With r2SCAN meta-GGA, we obtain for β-CdUO4 (+1.6% [001] uniaxial strain) (remark: without LO-TO splitting) a highest Γ-point phonon frequency of 721 1/cm.

With DFT (PBEsol), we obtain for Mg3S2Te [Immm] (remark: without LO-TO splitting) a highest Γ-point phonon frequency of 310 1/cm.

With SevenNet-l3i5 (machine-learned potential), we obtain for LiTmSe2 [R-3m] (remark: without LO-TO splitting) a highest Γ-point phonon frequency of 226 1/cm.

With PET-OMat-S (machine-learned potential), we obtain for Zn2Pb2Se3Te [No. 156] (remark: without LO-TO splitting) a highest Γ-point phonon frequency of 196 1/cm.

With r²SCAN+D3(BJ), we obtain for C5H5Br5 [No. 14] (remark: without LO-TO splitting) a highest Γ-point phonon frequency of 3155 1/cm.

Calculations on Ni6HfGe6 [No. 191] with PET-OMat-S (machine-learned potential) (remark: without LO-TO splitting) yield a highest Γ-point phonon frequency of 329 1/cm.

Calculations on Al2Ga3InCo6 [No. 8] with SevenNet-l3i5 (machine-learned potential) (remark: without LO-TO splitting) yield a highest Γ-point phonon frequency of 332 1/cm.

With DFT (PBEsol), we obtain for GeSiO4 [No. 109] (remark: without LO-TO splitting) a highest Γ-point phonon frequency of 878 1/cm.

With PET-OMat-S (machine-learned potential), we obtain for NiPt2Co2 [No. 44] (remark: without LO-TO splitting) a highest Γ-point phonon frequency of 243 1/cm.

With r2SCAN meta-GGA, we obtain for an atomically thin sheet of tin disulfide (strained +2.4% along both in-plane axes) (remark: without LO-TO splitting) a highest Γ-point phonon frequency of 344 1/cm.

Calculations on CoTiGe [No. 194] with HSE06 hybrid DFT (remark: without LO-TO splitting) yield a highest Γ-point phonon frequency of 380 1/cm.

With r2SCAN meta-GGA, we obtain for titanium monosilicide [No. 65] (+0.5% [001] uniaxial strain) (remark: without LO-TO splitting) a highest Γ-point phonon frequency of 362 1/cm.

With MACE-MPA-0 (machine-learned potential), we obtain for Cu2Fe3 [No. 166] (remark: not the ground state; without LO-TO splitting) a highest Γ-point phonon frequency of 206 1/cm.

With SevenNet-0 (machine-learned potential), we obtain for Ni2PdSi2 [No. 139] (remark: without LO-TO splitting) a highest Γ-point phonon frequency of 524 1/cm.

With EAM (force field), we obtain for Ni2Pd [No. 164] (remark: without LO-TO splitting) a highest Γ-point phonon frequency of 259 1/cm.

With EAM (force field), we obtain for CoCu6 [R-3m] (remark: without LO-TO splitting) a highest Γ-point phonon frequency of 283 1/cm.